First-principles data

monoclinic ZrO2 [P2_1/c, #14], complex of N replacing O and H at an interstitial site, charge -1, spin 1/2, on the O site with 3 Zr at a mean 2.09 Å, about C1 symmetry, nucleus: Zr with 7 O at 2.03 to 2.28 Å, 3.35 Å from the atom with the most spin
functional: r²SCAN on HSE06 geometries
remark: hardly checked against measurements for such a metal; this charge is never the stable one; much of the isotropic part may be the PAW potential's error; the isotropic part is numerically unsure by about 3 MHz; the orbital term is left out, and may be large; the isotropic part lacks core polarization; in a test radical the isotropic part was over 25% off the all-electron value
isotropic ⁹¹Zr HFCC: 10.4 MHz